DFT results

- Cs3Sn2PbI9 (P-3m1, no. 164): HSEsol (remark: doubtful: it includes the strain energy of another functional's geometry) E_mix (ref. CsSnI3 and CsPbI3, both Pm-3m) 0.355 meV per atom